atomic H adsorbed on TiN(111), with a full layer of NH in the places of the next N, coverage 1.08 per nm²; r2SCAN+rVV10 (remark: an idealized termination); surface deformation energy 1.02 eV; adsorbate-surface interaction energy relative to the deformed fragments -3.12 eV; dispersion component of the adsorption energy from the nonlocal correlation functional -0.04 eV; adsorption-induced change in zero-point energy 0.31 eV; highest normal-mode wavenumber of the adsorbate in the harmonic approximation 3333 cm⁻¹
reaction Mo(N(CH3)2)2* + H* → Mo(N(CH3)2)* + HN(CH3)2* on Si-terminated hexagonal MoSi2(10-11); rev-vdW-DF2 (remark: a lower path, on which other bonds change too, may exist); breaking Mo-N bond distance at the TS 3.74 Å; N-H bond length in the transition state (forming bond) 1.61 Å; ν‡ (magnitude of the imaginary frequency, fixed slab) 1180 cm⁻¹; net Bader charge on the adsorbate in the activated complex -0.36 e; ZPE correction to E_a,fwd -0.11 eV
a-SiO2 (4.1 OH/nm²), etch step (*O)3Si(OH) + H2O(g) + H2O(g) → (*O)2Si(OH)2 + *OH + H2O(g) (H2O breaking the Si-O back bond, with a second H2O as the proton's relay), at the Si that starts bonded to O at 1.60, O at 1.63, O at 1.64 and O at 1.64 Å, whose 1.64 Å bond breaks, 1.45 nm² cell; HSE06-D3(BJ)//r2SCAN+rVV10 with a ωB97M-V cluster correction (remark: r2SCAN+rVV10 missed its lab check on barriers; a higher saddle may lie on the way; one patch of a glass that a learned potential made; one site of one small amorphous model; the surface is metastable, as it has a lower form); forward barrier from the adsorbed state 1.59 eV; barrier height relative to the separated reactants 0.28 eV; reverse activation energy relative to the adsorbed products 1.09 eV
clean C54-TiSi2(001) slab, surface Ti atom (bonded to 7 Si, and to F of the adsorbate; 0.1 Å above the adsorbate-free surface's top heavy atom; one of 3 alike) beside reacted WF6 (split into F4W (on Si and Ti), F (on Si and Ti) and F (on Ti)), coverage 0.64 per nm²; PBEsol ΔSCF on r2SCAN+rVV10 geometries (remark: its lab check passed, but had no case like this; the thin slab distorts; the surface is metastable, as it has a lower form; other products may be lower); ΔBE(Ti 2p3/2) vs. the substrate peak 0.92 eV
IGZO (R3m, rhombohedral), Fe_Zn center, ordered model, charge +1, 5 unpaired electrons, no free-carrier scattering, averaged over directions; HSE06 (partly with r2SCAN force constants) + T-matrix and Boltzmann transport (remark: the same calculation in r2SCAN missed its lab check on dopants that give free carriers; the defect's scattering is probably a little low; leaves out scattering by the defect's spin or reorientation; the real, disordered material conducts heat much less well); lattice thermal conductivity κ_L (300 K, 1e17 defects/cm³) 25.4 W/(m K); phonon thermal conductivity at 300 K and a defect density of 1 × 10¹⁸ cm⁻³ 25.4 W/(m K); lattice heat conductivity for 1 × 10¹⁹ defects per cubic centimeter at 300 K 25.3 W/(m K); lattice thermal conductivity at 300 K for a defect concentration of 1 × 10²⁰ cm⁻³ 24.3 W/(m K); lattice thermal conductivity at 300 K for a defect concentration of 1 × 10²¹ cm⁻³ 19.4 W/(m K)
reaction Ru(acac)* + H* → Ru* + Hacac* on Al-terminated RuAl(100), Hacac: acetylacetone (enol), acac: acetylacetonate; rev-vdW-DF2 (remark: this method missed its lab check; the barrier may be far too high, as the path may not begin at the reactant's lowest pose; only an estimate, as no saddle converged); transition-state energy relative to the separately adsorbed reactants 1.85 eV
C diffusion into the Rh(111) surface, 1.8 C atoms/nm², from its most stable site on the surface to that up to 2.15 Å deep; RPBE on rescaled rev-vdW-DF2 geometries; energy barrier for the entire pathway, neglecting zero-point vibrational energy 0.99 eV
amorphous 1:1:4 indium-gallium-zinc oxide, O atom (bonded to 1 In and 3 Zn; 3.00 Å from the defect) at an O vacancy holding one H (charge -1; as H on metal; the missing O was bonded to 1 In, 1 Ga and 2 Zn; nearest metals Zn at 1.6 Å, In at 1.6 Å, Zn at 2.1 Å, Zn at 2.4 Å and Ga at 2.9 Å); LAK on r2SCAN geometries (remark: such values missed their lab check; a learned potential made the glass; it may ionize in a larger cell; metals trap two of the electrons, and in HSE06 such forms are almost never as stable as charge +1); ¹⁷O NMR quadrupolar coupling parameter C_Q -0.98 MHz
Cu(CF3C(O)CC(CF3)O)(vtms) adsorbed on Al-terminated θ-CuAl2(001), vtms: vinyltrimethylsilane, SiC5H12; r2SCAN+rVV10//rev-vdW-DF2 (remark: the same calculation in rev-vdW-DF2 missed its lab check); formation energy (against Cu(s), CH4(g), SiH4(g), H2O(g), HF(g) and H2(g)) 11.02 eV
monoclinic HfO2 (P21/c), P on O's site, charge +2, spin 1/2, on the O site with 3 Hf at a mean 2.08 Å, about C1 symmetry, nucleus: Hf with 6 O at 2.04 to 2.20 Å and 1 P at 2.50 Å, 2.5 Å from the atom with the most spin; DD-PBE0 on HSE06 geometries (remark: this charge is never the stable one); Voronoi spin population of the atom 0.047 electrons
capacitor at V = 0 (film: wurtzite GaN (0001), both electrodes: TaC (111) with C termination), 8 cation planes thick, rock-salt TaC strained to fit the film, single domain; spin-polarized r2SCAN+rVV10 on geometries relaxed without spin (remark: the same calculation in HSE06 missed its lab check; an interface reacted; in GaN, electron barriers came out too high and hole barriers too low); Φ_n (P pointing away from the interface) 0.69 eV; E_C − E_F at the interface that the polarisation points towards 1.59 eV; hole Schottky barrier height with polarization pointing away from the interface 1.62 eV; φ_Bp at the interface where P points from the film into the electrode 0.72 eV
bare W(110) surface, H2O adsorbed on a full inhibitor layer of methoxytrimethylsilane (bound by SiMe3(OMe) → SiC4H11O* + ½ H2; 2.7 per nm²), 1.48 nm² cell; optB88-vdW//r2SCAN+rVV10 (remark: r2SCAN+rVV10 missed its lab check on layers' densities and losses; some of the layer's molecules broke further as it was packed); molecular E_ads, negative for exothermic adsorption -0.35 eV
slab model of the monoclinic HfO2 (-111) surface (P21/c, free-standing, 6 cation layers), bare, doped with 2 Sm for Hf and 1 O vacancy per 44 Å² cell, dopants in the middle layers; one-shot HSE06 on r2SCAN+rVV10 orbitals and geometries (remark: not checked against measurements; the k-mesh can miss a band edge; 4f levels left out); IE (higher-E_vac face) 7.62 eV; ionization energy of the surface with the lower vacuum level 6.98 eV; electron affinity (EA) at the higher-vacuum-level face 3.00 eV; electron affinity relative to the lower of the film's two vacuum levels 2.36 eV; calculated E_g (counting any surface states) 4.62 eV
gaseous dimethoxydimethylsilane (SiMe2(OMe)2), C atom (bonded to 3 H and O; one of 2 alike), isolated molecule; r2SCAN+rVV10; shortest C-H bond distance 1.09 Å; distance from C to its farthest bonded H neighbor 1.10 Å; C-O bond distance 1.42 Å
pentamolybdenum trisilicide (I4/mcm, tetragonal), jump of one host Mo atom into a neighboring Mo vacancy, 2.72 Å jump with fractional vector 0.2, -0.2, 0, from the 16k Mo site to an equivalent one; PBEsol (remark: not checked against measurements); forward hop barrier 2.30 eV
bare Ru(0001) surface, reaction SiH2(NEt2)2 → SiH(NEt2)2* + H* (SiH2(NEt2)2 = bis(diethylamino)silane) at a full inhibitor layer of (dimethylamino)trimethylsilane (bound by SiMe3(NMe2) → SiC5H14N* + ½ H2; 1.9 per nm²), 1.57 nm² cell; r2SCAN+rVV10 (remark: not checked against measurements; the inhibitors move aside, over an unknown barrier; the top may be a constrained point on the way into the layer); TS energy relative to separated reactants 0.07 eV
rhombohedral aluminum trifluoride, Si_Al center; r2SCAN; QTAIM charge of the Si atom with the defect in the +1 charge state 3.45 e; QTAIM charge of the Si atom with the defect in the -1 charge state 1.83 e
aqueous cleavage of the Ge-Ge bond of GeH3-GeH3 (a cluster model of germanium) by HF2⁻, 3 further explicit waters, etchant at 1 mol/L, direct path with no adduct; PBE0-D3(BJ)/SMD//B3LYP-D4 (remark: this method missed its lab check); Gibbs free energy of the reactant complex relative to the separated reactants at 25 °C 29.1 kJ mol⁻¹; Gibbs energy with respect to the infinitely separated reactants of the intermediate with the bond cleaved and a new group attached to the centre at 25 °C 146.0 kJ mol⁻¹; Gibbs free energy of the product complex relative to the separated reactants at 25 °C 43.8 kJ mol⁻¹
carborundum (P6_3mc, hexagonal), Al on Si's site at the Si core of the basal 30° Shockley partial, 4H polytype, Burgers vector 1/3⟨1-100⟩, line along ⟨11-20⟩, glide plane (0001), core structure: glide set, with its core atoms paired along the line, one defect per 12.3 Å of line; r2SCAN; Al nearest-neighbour distance at the dislocation core (q = -1) 1.99 Å; Löwdin Q(Al), core site, charge state -1 0.85 e; distance of the lowest-energy site from the dislocation core centre, charge state -1 2.7 Å; excess Voronoi cell volume in the defect-free core at its preferred segregation site (charge state -1) 4.3 %
pristine Mo(110), C atom (bonded to 3 H and Si; one of 3 alike) of intact adsorbed SiMe3(OEt), coverage 0.89 per nm²; PBEsol ΔSCF on r2SCAN+rVV10 geometries (remark: its lab check passed, but had no case like this; the hole is probably overscreened in this small cell; a charge-transfer final state, so the main line may lie higher); C 1s core-level binding energy (CLBE, Fermi-level reference, aligned to one measured peak) 285.33 eV
free pair of neutral aluminum and selenium atoms, lowest electronic state found, spin-unrestricted; scalar-relativistic PBE0 (remark: unlike r2SCAN's); net number of unpaired spins at a separation of 0.35 Å 1
[Ni(OH)(H2O)5]²⁺ complex in water, octahedral, quartet; ωB97M-V/SMD//B3LYP-D4 with no outer waters (remark: a ligand is largely a radical, so the oxidation state is only formal); bond order between nickel and coordinated OH⁻ from Wiberg analysis 0.40; Ni–O_w Wiberg bond index (min) 0.17; largest Ni–water Wiberg bond order 0.18
gas-phase dissociative ionization e⁻ + In(vinyl) → In⁺ + C2H3 + 2 e⁻; CCSD(T)//ωB97X-D3(BJ) (remark: not checked against measurements); reaction threshold energy from thermochemistry at 0 K 8.34 eV
substitutional nitrogen impurity (N_O) in amorphous In-Ga-Zn-O of composition In:Ga:Zn = 1:2:1, at an O site originally bonded to Ga at 1.82 Å, Ga at 1.90 Å, In at 2.20 Å; HSE06 (relaxed in HSE06) (remark: a learned potential made the glass; not checked against measurements, and a related check on crystals missed; one site in one model); effective two-electron correlation energy (U_eff) -0.11 eV